DFT results

crystal & symmetry & case & theory & remark & result & lab value \\
\hline
3R-WS2 & R3m & - & PBE & - & calculated band gap 0.92 eV & optical gap 2.07 eV (3R) \\
rhombohedral BiLaO3 & R3c & pressure: 2.5 GPa & PBE & - & lattice constant a 6.259 Å; lattice constant c 14.93 Å; density 7.788 g/cm³; mean distance to the nearest neighbour 2.306 Å; mean distance from the La site to its 6 nearest neighbours 2.440 Å & - \\
GeHfO4 & P-6m2 & - & r2SCAN & - & calculated band gap 5.08 eV & - \\
GeSi5C6 & P3m1 & on the lattice of SnSi5C6 & PBEsol & - & bulk modulus 171 GPa & - \\
rhombohedral YGa3O6 & R3 & (0001) biaxial strain, ε∥ = -3%, ε⊥ = 0 & r²SCAN+D3(BJ)-ATM & - & energy relative to the unstrained cell 33.11 meV/atom; mean in-plane stress, positive in tension -17.91 GPa & - \\
orthorhombic Co3Ag3Al2 & Fmmm & - & MACE-MPA-0 (machine-learned potential) & - & bulk modulus 126 GPa & - \\
MgGeP2 & Pna21 & - & PBEsol & - & calculated band gap 1.32 eV & MgGeP2 (sphalerite, F-43m): band gap 2.0 eV \\
tetragonal Pb2TiTaO6 & P4/mmm & - & MACE-MPA-0 (machine-learned potential) & - & bulk modulus 158 GPa & - \\
tetragonal Sr2TiRuO6 & I4/m & -1.2% (100) biaxial strain & PBE & - & calculated band gap 0.00 eV & - \\
tetragonal Be2Cd3S4Te & I-4m2 & - & PBEsol & - & elastic Debye temperature 239.0 K & - \\
CuSe & P42/mmc & - & MACE-MPA-0 (machine-learned potential) & - & lowest optical phonon at the zone centre (negative if imaginary) 110.4 cm⁻¹ & - \\
orthorhombic GaAl3As3Sb & Ima2 & - & GFN1-xTB (tight binding) & - & energy relative to the R3m order 0.149 meV/atom & - \\
hexagonal WMoS2Se2 & P-6m2 & +1.5% (0001) biaxial strain & GFN1-xTB (tight binding) & doubtful: it relaxed to a cell whose proportions differ from the given one's by over 8% & lowest optical phonon at the zone centre (negative if imaginary) 22.66 cm⁻¹ & - \\
tetragonal TlAl2CP & P4mm & - & rev-vdW-DF2 & - & lattice constant a 3.823 Å; lattice constant c 6.803 Å; density 5.031 g/cm³; mean distance to the nearest neighbour 2.244 Å & - \\
delafossite copper indium oxide & R-3m & -3% (0001) biaxial strain & GLLB-SC & - & calculated band gap 1.53 eV & - \\
trigonal CdZnSeTe & P3m1 & -4.5% [1-100] uniaxial strain & PBE & without LO-TO splitting & top optical phonon 197 cm-1 & - \\
orthorhombic Fe2Pt3CoNi2 & Pmm2 & - & PBE & - & net moment 1.30 μB/atom & - \\
CdSiS3 & - & 2D form & rev-vdW-DF2 & doubtful & work function 5.17 eV & - \\
trigonal Ni2In2Bi & P3m1 & - & PBEsol & - & density of states within about 0.2 eV of the Fermi level 0.508 states/eV per atom & - \\
Co2Pt5IrSi8 & Cm & - & PBEsol & - & mean distance from the Ir site to its 10 nearest neighbours 2.608 Å & - \\
Ba2HfZrTe6 & P-3m1 & at 1 GPa & PBE & - & density of states within about 0.2 eV of the Fermi level 0.373 states/eV per atom & - \\
orthorhombic Pb2HfSnO6 & Pmm2 & -0.8% [100] uniaxial strain & PBEsol & - & longest distance from Sn to its first shell of neighbours 2.150 Å; mean transverse strain 0.213 % & - \\
monoclinic Li2TaNbO6 & C2 & +1.5% [010] uniaxial strain & PBE & - & calculated smallest direct gap 3.874 eV & - \\
α-titanium nitride bromide & - & +0.75% (001) biaxial strain & HSEsol & - & calculated smallest direct gap 1.438 eV & - \\
δ-tungsten mononitride & - & - & PET-OMat-S (machine-learned potential) & - & lowest optical phonon at the zone centre (negative if imaginary) 324.6 cm⁻¹ & - \\
trigonal InGa3Te4 & P3m1 & - & PBE+D3(BJ) & doubtful: the gap is so narrow that the bands may be crossed or inverted & calculated smallest direct gap 0.341 eV & - \\
hexagonal PdBi & P6_3/mmc & - & vdW-DF-C09 & - & calculated band gap 0.00 eV & PdBi (orthorhombic, Cmc21): band gap 0 eV (a metal, no gap) \\
trigonal TiS2 (titanium disulfide) & P-3m1 & - & optB88-vdW & - & elastic constant C33 48.39 GPa; elastic constant C44 16.20 GPa; Poisson's ratio (Hill average) 0.221 & - \\
paraelectric lithium tantalate & - & [0001] axis strained by +2%, remaining dimensions unchanged & CHGNet 0.3.0 (machine-learned potential) & - & energy relative to the unstrained cell 3.236 meV/atom; uniaxial stress, positive in tension 4.634 GPa & - \\
tetragonal ZrTiC2 & P4/mmm & - & r²SCAN+rVV10 & - & volume 11.7 Å³/atom & - \\
monoclinic MgZnO2 & Pm & +1% (010) biaxial strain & rigid-ion Morse (force field) & - & volume 11.9 Å³/atom & - \\
β-gallium oxide & C2/m & (100) biaxial strain, ε∥ = +2%, ε⊥ = 0 & GFN1-xTB (tight binding) & - & energy relative to the unstrained cell 6.622 meV/atom; mean in-plane stress, positive in tension 4.448 GPa & - \\